When orthorhombic Hf3Zn5 in Cmcm, No. 63 is calculated with r2SCAN+rVV10, the formation energy is -0.25 eV/atom.

We ran DFT (r2SCAN) on orthorhombic Ca5Sb2Te2 in Cmce, No. 64 and found that its lattice thermal conductivity along a at 300 K by the Boltzmann equation in r2SCAN is 1.00 W/(m K), its lattice thermal conductivity along b at 300 K by the Boltzmann equation in r2SCAN is 0.83 W/(m K), its lattice thermal conductivity along c at 300 K by the Boltzmann equation in r2SCAN is 0.98 W/(m K), its free path beyond which half of the heat is carried at 300 K by the Boltzmann equation in r2SCAN is 13.0 nm, its mean lattice thermal conductivity with one isotope of each element at 300 K by the Boltzmann equation in r2SCAN is 0.94 W/(m K) and its share of the heat-carrying phonons' scattering that is by four-phonon collisions at 300 K by the Boltzmann equation in r2SCAN is 11.0 %.

When the (310) surface plane of tetragonal Al2SeS2 in I4_1md, No. 109 is calculated with r2SCAN+rVV10, the surface energy is 0.64 J/m2.

When orthorhombic CsCuMgS2 in Cmme, No. 67 is calculated with DFT (r2SCAN), the bulk modulus is 26 GPa.

We ran r2SCAN, without spin-orbit coupling, over all directions on cubic magnesium telluride in F-43m, No. 216 and found that its mean electron effective mass is 0.20 m_e.

When tetragonal Gd4Te7 in P-4m2, No. 115 is calculated with Boltzmann equation in r2SCAN, the share of the lattice thermal conductivity that is tunnelling between modes at 300 K by the Boltzmann equation in r2SCAN is 8.46 % and the mean width of the phonons, as a share of their frequency, at 300 K by the Boltzmann equation in r2SCAN is 1.21 %.

We ran MPB, on r2SCAN+rVV10 with the gap of HSE06 on monoclinic Sn3WO6 in C2/c, No. 15 and found that its shortest wavelength at which a waveguide's dispersion is anomalous is 821 nm.

When Ca4Al6O12Te in I-43m is calculated with DFT (r2SCAN), the shear modulus is 31 GPa and the Young's modulus is 83 GPa.

We ran r2SCAN+rVV10 on BaSF in C2/m and found that its bulk modulus is 51 GPa.

When La2Ni2O5 in C2/c is calculated with r2SCAN+U, the largest atomic moment is 1.62 μB, the magnetisation is 0.00 T and the lead of parallel spins over the best other order is -25 meV per magnetic atom.

We ran DFT (r2SCAN) on the (103) surface plane of tetragonal MnAlSi in I4mm, No. 107 (no spin) (remark: may be polar) and found that its surface energy is 2.44 J/m2.

We ran r2SCAN+rVV10 on the (110) surface plane of orthorhombic Li2CdSnSe4 in Pmn2_1, No. 31 and found that its surface energy is 0.37 J/m2.

We ran DFT (r2SCAN) on monoclinic FeSi3 in P2_1/m, No. 11 and found that its shear modulus is 106 GPa and its Young's modulus is 260 GPa.

We ran DFT (r2SCAN) on cubic terbium dialuminide in Fd-3m, No. 227 and found that its volume is 20.2 Å³/atom.

When the (010) surface plane of monoclinic Mg2Pt2Ga in C2/c, No. 15 is calculated with DFT (r2SCAN), the surface energy is 1.21 J/m2.

Experiment gives Ti3P (P42/n) a density of 4.64 g/cm³ (X-ray). We ran DFT (r2SCAN) on tetragonal Ti3P in P4_2/n, No. 86 and found that its density is 4.72 g/cm³, its energy above competing phases is -53 meV/atom, its cohesive energy is 5.29 eV/atom and its states at Fermi level is 0.61 per eV per atom.

We ran r2SCAN+rVV10 on tetragonal Na4UO5 in I4/m, No. 87 and found that its density is 5.35 g/cm³, its energy above competing phases is -70 meV/atom and its cohesive energy is 5.03 eV/atom.

We ran r2SCAN's bands fitted to HSE06's (with spin-orbit coupling) on orthorhombic stannous selenide in Pnma, No. 62 and found that its band gap of the bands used, in HSE06 with spin-orbit coupling is 0.74 eV.

When monoclinic AgMg2InSe4 in Cm, No. 8 is calculated with DFT (r2SCAN), the shear modulus is 15 GPa and the Young's modulus is 40 GPa.

We ran hybrid DFT (HSE06) on tetragonal Hg2GeSe4 in I-42m, No. 121 and found that its net magnetic moment is 0.00 μB/atom.

We ran DFT (r2SCAN) on monoclinic HfTi5C4 in C2/m, No. 12 and found that its mean ε2 of the transitions between bands from 800 to 2500 nm is 33.7, its mean absorption of a small sphere in water from 700 to 1350 nm is 6.1 μm² per μm³ and its mean absorption of a small sphere in water from 400 to 700 nm is 15.1 μm² per μm³.

When tetragonal Ra2MnZn2As2O2 in I4/mmm, No. 139 is calculated with DFT (r2SCAN), the volume is 20.5 Å³/atom.

Experimentally, K2Ti6O13 (C2/m) has a thermal conductivity of 3.52 W/(m K) (ceramic, 300 K, 2.2% porosity). We ran Boltzmann equation in the hybrid HSE06 on jeppeite (potassium hexatitanate) and found that its share of the lattice thermal conductivity that is tunnelling between modes at 300 K by the Boltzmann equation in HSE06 is 18.00 %, its ratio of the best direction's lattice thermal conductivity to the worst's at 300 K by the Boltzmann equation in HSE06 is 2.16, its lattice thermal conductivity in HSE06 at 300 K in the worst direction is 2.50 W/(m K), its mean width of the phonons, as a share of their frequency, at 300 K by the Boltzmann equation in HSE06 is 3.10 % and its mean lattice thermal conductivity at 300 K by the Boltzmann equation in HSE06 is 4.01 W/(m K).

We ran DFT (r2SCAN) on rhombohedral Hf3Co8Cu in R3m, No. 160 and found that its volume is 13.1 Å³/atom.

When Sn5Se7 in C2/m is calculated with DFT (r2SCAN), the net magnetic moment is 0.00 μB/atom.

When the (150) surface plane of orthorhombic CaNiIn4 in Cmcm, No. 63 (no spin) is calculated with DFT (PBEsol), the surface energy is 0.86 J/m2.

We ran DFT (r2SCAN) on monoclinic Li4Sr3Si2N6 in C2/m, No. 12 and found that its density is 3.91 g/cm³, its energy above competing phases is -17 meV/atom and its cohesive energy is 4.39 eV/atom.

We ran Boltzmann equation in the hybrid HSE06, with Pb's mass set to 40 on tetragonal PbVO3 (temperature: 300, grain: 50, mass of: Pb, mass: 40.0) (remark: without scattering by spins) and found that its lattice thermal conductivity along b at 300 K by the Boltzmann equation in HSE06, with one element's mass changed is 16.59 W/(m K), its lattice thermal conductivity along c at 300 K by the Boltzmann equation in HSE06, with one element's mass changed is 6.79 W/(m K) and its mean lattice thermal conductivity in grains of 50 nm at 300 K by the Boltzmann equation in HSE06, with one element's mass changed is 6.99 W/(m K).

When cubic Mg3ZnS4 in P-43m, No. 215 is calculated with r2SCAN+rVV10, the lattice thermal conductivity in its best direction at 300 K by the Boltzmann equation in r2SCAN is 17.44 W/(m K).

When rhombohedral MgMnF6 in R-3, No. 148 is calculated with hybrid DFT (HSE06), the theoretical least direct gap is 5.26 eV.

We ran phonons at Γ and the response to a field (r2SCAN) on cubic calcium indium oxide in Fd-3m, No. 227 and found that its static permittivity, as AMSET was given it is 9.3 and its polar phonon's effective energy is 68 meV.

We ran G0W0 from r2SCAN on rock-salt scandium(III) nitride in Fm-3m, No. 225 and found that its complexity factor of the holes by G0W0 is 2.3, its hole mass by G0W0, in the lightest direction is 0.55 mₑ, its hole mass by G0W0, in the heaviest direction is 0.55 mₑ, its assured complexity factor of the holes by G0W0 is 2.3 and its assured density-of-states mass of the holes by G0W0 is 0.95 mₑ.